Simulation summary

crystal, system, method, remark, band position (harmonic approximation) [1/cm]
α-cristobalite SiO₂(101) surface with 4.9 single silanol groups per nm², "band of the bend of OH bonded to Ru and Si (mixed with the bend of CH bonded to two C and Ru; one mode per cell) at the reacting site after the step Ru(chd)(CO)3 → Ru(chd)(CO)2* + CO (chd = 1,3-cyclohexadiene), cell covering 1.6 square nanometres", DFT-PBEsol, such values missed their lab check in r2SCAN+rVV10; the product may have lower forms, 1075